First-principles data

PBE+D3(BJ) run on lautite (CuAsS), zinc substitutional on copper (Zn_Cu), 25% Zn doping finished: density of states within about 0.4 eV of the Fermi energy = 0.121 states/eV per atom
DFT-PBEsol run on InGaSe2 (R3m), sheet, 3 layers (remark: doubtful) finished: EA = 5.00 eV
RPBE run on AlGaTi2 (Pmmm, orthorhombic), (110) slab, t_film = 11.6 Å (remark: doubtful: it includes the strain energy of another functional's geometry) finished: surface energy γ = 1.47 J m⁻²
DFT-PBE run on HfTi2CN2 (I4/mmm, tetragonal), selenium substitutional on carbon (Se_C), sublattice concentration 1/5 finished: density of states within about 0.4 eV of the Fermi energy = 0.373 states/eV per atom
DFT (r2SCAN) run on C14 ZrAl2 (P63/mmc), (10-10) surface, 9.1 Å film finished: surface energy γ = 1.80 J m⁻²
PBE0@PBE run on Mg3P2 (P-3m1, trigonal), (11-20) slab, t_film = 12.4 Å finished: theoretical band gap Eg = 2.27 eV; vs expt.: bulk Mg3P2 (Ia-3): band gap 1.6 eV (approximate value)
DFT (r2SCAN) run on GaAl2P2As (P3m1, trigonal), (11-20) slab, t_film = 3.9 Å finished: EA = 3.65 eV
DFT (LDA) run on NbS2 (P6_3/mmc, hexagonal), atomically thin sheet, 1 ML (remark: doubtful: it includes the strain energy of another functional's geometry) finished: E_form = -1.17 eV per atom
DFT-PBE run on MnLiO2 (P2/c, monoclinic), neutral lithium on the manganese site (Li_Mn), calculated in a cell of 32 atoms finished: largest local spin magnetic moment μ_spin = 3.436 μ_B
DFT-PBE run on HfSeS (P3m1), sheet, 1 layer finished: EA = 4.96 eV
DFT-PBE run on GaIn2PAs2 (P3m1, trigonal), neutral gallium on the arsenic site (Ga_As) (next to 3 Ga and 1 In), calculated in a cell of 24 atoms finished: mean outward NN displacement Δr around the defect = 0.023 Å, maximum host-atom displacement = 0.085 Å
SCAN run on AlInN2 (Cm, monoclinic) finished: theoretical lowest direct bandgap = 1.580 eV; vs expt.: Al0.5In0.5N (alloy, wurtzite, P63mc): optical gap 2.56 eV (film, sputtered on sapphire, degenerate n-type 10^20-10^21 cm-3, Burstein-Moss shifted)